DFT-PBEsol gives RhCo (R-3m) a magnetization M of 1.15 Bohr magnetons per atom.

DFT-r2SCAN predicts that an isolated sheet of NiO$_{8}$Cl$_{2}$ has a magnetization M of 0.18 Bohr magnetons per atom.

rSCAN gives CdCuO2 (P3m1) (+2.4% uniaxial strain along [0001]) a magnetization M of 0.24 Bohr magnetons per atom.

PBE+D3(BJ) gives VPtTe$_{4}$ (No. 12) (under uniaxial strain of -2.25% in the [001] direction) a magnetization M of 0.25 Bohr magnetons per atom.

DFT-PBEsol predicts that Ti$_{2}$Zn$_{3}$Sb$_{4}$ (No. 215) (pressure: 1 GPa) has a magnetization M of 0.21 Bohr magnetons per atom.

optB86b-vdW predicts that FePtPdNi (No. 47) (under uniaxial strain of -2% in the [001] direction) has a magnetization M of 1.15 Bohr magnetons per atom.

rVV10 gives VMnP$_{2}$S$_{6}$ (No. 5) a magnetization M of 0.20 Bohr magnetons per atom.

DFT-PBEsol predicts that MnIr$_{3}$ (No. 63) (under biaxial strain of -1% in the (001) plane) has a magnetization M of 0.00 Bohr magnetons per atom.